DFT results

| formula | case | functional | remark | (+1/-1) charge transition level above the a-Si₃N₄ VBM [eV] |
|---|---|---|---|---|
| an N vacancy with added S near the interface of SiO2 on Si3N4 | 1.1 Å into the amorphous SiO2 from interface 1 | hybrid DFT (HSE06) | one site in one model; this method missed its lab check | 2.67 |